First-principles data

PaKRbBr6 (No. 163) by r2SCAN+rVV10 => principal EFG component Vzz at the Rb site 1.61 ×10²¹ V/m², (Vxx − Vyy)/Vzz at the Rb site 0.00, modulus of the rubidium nuclear quadrupole coupling e²Qq/h 5.19 MHz, highest-frequency Rb NQR line 2.60 MHz, principal EFG component Vzz at the K site 0.66 ×10²¹ V/m², (Vxx − Vyy)/Vzz at the K site 0.00
Sn3Sc10Sb3 (No. 189) by r²SCAN => NN Sc–Sb separation 2.88 Å, NN Sc–Sn separation 2.88 Å, closest Sc–Sc contact distance 3.00 Å
RhLa2Te (No. 166) by r2SCAN+rVV10 => ħω_p (intraband, unscreened) 3.59 eV, unscreened plasma energy (minimum over polarisation directions) 3.47 eV, lowest-energy plasmon 11.57 eV, solar absorptance of an opaque sample 60 %, daylight transmittance of a 10 nm film 34 %, hyperbolic bandwidth 0.00 eV
In5PtPdSr (No. 44) by r²SCAN => ħω_p (intraband, unscreened) 4.67 eV, unscreened plasma energy (minimum over polarisation directions) 4.20 eV, lowest-energy plasmon 11.75 eV, plasmonic quality factor −ε1/ε2 at 633 nm 0.58, solar absorptance of an opaque sample 34 %, daylight transmittance of a 10 nm film 24 %
RbLi6NbO6 (R-3m) by r²SCAN => average atomic basin volume of rubidium from Bader analysis 21.3 Å³, average atomic basin volume of lithium from Bader analysis 2.9 Å³, average atomic basin volume of niobium from Bader analysis 9.0 Å³, average atomic basin volume of oxygen from Bader analysis 15.7 Å³
Al4Pt3ScLa2 (No. 115) by r²SCAN => 5d-projected electron count per Pt site in the occupied bands 9.0, barycentre of the filled part of the Pt 5d band referenced to the Fermi energy -3.67 eV, 3p-projected electron count per Al site in the occupied bands 2.2, barycentre of the filled part of the Al 3p band referenced to the Fermi energy -2.74 eV
Ga11ZnTi4 (No. 99) by r²SCAN => principal EFG component Vzz at the Zn site 4.63 ×10²¹ V/m², (Vxx − Vyy)/Vzz at the Zn site 0.00, modulus of the zinc nuclear quadrupole coupling e²Qq/h 13.7 MHz, highest-frequency Zn NQR line 4.10 MHz
Pt2LaBaAs2 (No. 164) by r²SCAN => ⟨q_Bader⟩(Ba) 1.34 e, ⟨q_Bader⟩(La) 1.73 e, ⟨q_Bader⟩(Pt) -0.93 e, ⟨q_Bader⟩(As) -0.61 e
Sn2LiF5 (No. 9) by r²SCAN => average atomic basin volume of lithium from Bader analysis 3.1 Å³, average atomic basin volume of tin from Bader analysis 21.3 Å³, average atomic basin volume of fluorine from Bader analysis 14.7 Å³
Cs2SHI (No. 11) by r2SCAN+rVV10 => cell volume per atom 34.2 A^3/atom
MnMgI4 (No. 12) by r2SCAN+U+rVV10 shifted to the HSE06 gap => refractive index in the long-wavelength limit 2.11, ε∞ 4.45, index of refraction at 589 nm 2.18, birefringence in the long-wavelength limit 0.044, Δn(589 nm) 0.053, Abbe number 21
Bi4Au3La3 (No. 220) by r2SCAN + SOC => energy separation of the spin-split valence bands 23 meV, energy separation of the spin-split conduction bands 0.00 meV
La4FeRu3As4O4 (P-42m) by r²SCAN => Fermi-level DOS projected onto O 2p orbitals (per eV per O atom) 0.012
RuNiLaAs2 (No. 129) by r²SCAN => Fermi-level DOS projected onto La 5d orbitals (per eV per La atom) 0.75, Fermi-level DOS projected onto La 4f orbitals (per eV per La atom) 0.11, Fermi-level DOS projected onto Ni 3d orbitals (per eV per Ni atom) 0.75, Fermi-level DOS projected onto Ru 4d orbitals (per eV per Ru atom) 0.76, Fermi-level DOS projected onto As 4s orbitals (per eV per As atom) 0.054, Fermi-level DOS projected onto As 4p orbitals (per eV per As atom) 0.34
Ca5Si2As6 (Pbam) by r²SCAN => G-modulus 31.3 GPa, Young's modulus 78.2 GPa, ν 0.25, density ρ 3.80 g/cm³, bulk modulus B 52.3 GPa, universal anisotropy index (5G_V/GR + KV/KR − 6) 0.56
NbTlH2Cl8 (No. 2) by HSE06 => theoretical energy gap 3.04 eV